Computed values

Q: What does PET-OMat-S (machine-learned potential) give for Al2 Ga2 P1 Sb3 (space group Fmm2)?
A: The formation energy is -0.21 eV/atom.

Task: estimate the LDA result for Ba2HfTiRh2Sb4 (space group C222).
Answer: formation energy -0.72 eV/atom

Task: estimate the GGA-PBEsol result for Ca1 F8 Y2 (space group C2/m).
Answer: formation energy -4.04 eV/atom

Task: estimate the MS2 result for MgPt6Sn (space group P4/mmm).
Answer: formation energy -0.53 eV/atom

Task: estimate the HSE result for InAl2GaBAs5 (space group Cm).
Answer: formation energy -0.32 eV/atom

Q: What does LDA give for InGaO₃ II?
A: The formation energy is -2.03 eV/atom.

Q: What does r²SCAN give for ordered InAs₀.₇₅P₀.₂₅ (space group Cm)?
A: The formation energy is -0.38 eV/atom.

Task: estimate the vdW-DF-cx result for B2 C1 Ir2 La1 (space group I4/mmm) (remark: doubtful: it includes the strain energy of another functional's geometry).
Answer: formation energy -0.60 eV/atom

Task: estimate the HSE result for Au4 Bi1 In4 Sb3 (space group P-43m).
Answer: formation energy -0.06 eV/atom

Q: What does PET-OMAD-S (machine-learned potential) give for Ga1 P1 S1 Se3 (space group P1)?
A: The formation energy is -0.30 eV/atom.

Task: estimate the GGA-PBEsol result for ZrAuHg4 (space group P6/mmm).
Answer: formation energy -0.07 eV/atom

Q: What does PBEsol+D3 give for Cs2 Mg1 Pb1 Te4 (space group I-42m)?
A: The formation energy is -0.79 eV/atom.

Q: What does MS2 give for YZn4Ag (space group F-43m)?
A: The formation energy is -0.22 eV/atom.

Q: What does GGA-PBEsol give for Hf2 N1 Pd1 (space group R-3m) (remark: doubtful: two programs disagree under PBEsol)?
A: The formation energy is -1.17 eV/atom.

Q: What does HSE give for N4 Nb2 Ti1 W1 (space group Pmm2)?
A: The formation energy is -1.13 eV/atom.

Task: estimate the rev-vdW-DF2 result for Ba2LaTaO6 (space group Fm-3m) (remark: doubtful: it includes the strain energy of another functional's geometry).
Answer: formation energy -3.32 eV/atom